Simulation summary

w-aluminum nitride, nearest-neighbor Li_{Al}–H_{i} pair, charge 0, spin 1/2, about Cs symmetry, nucleus: Al with 4 N at 1.87 to 1.89 Å, 1.89 Å from the atom with the most spin, mean of 2 alike by PBEsol on HSE06 geometries (remark: the isotropic part lacks core polarization) → ²⁷Al Fermi contact coupling A_iso -20.5 MHz, ²⁷Al anisotropic hyperfine constant b (A∥ = a + 2b) 0.68 MHz
sapphire (alumina), nearest-neighbor Cl_{O}–O_{i} pair, charge 0, spin 1/2, about C1 symmetry, nucleus: Al with 7 O at 1.86 to 2.17 Å, 1.86 Å from the atom with the most spin by PBEsol on HSE06 geometries (remark: this charge is never the stable one; the isotropic part lacks core polarization) → ²⁷Al Fermi contact coupling A_iso -23.2 MHz, ²⁷Al anisotropic hyperfine constant b (A∥ = a + 2b) 0.77 MHz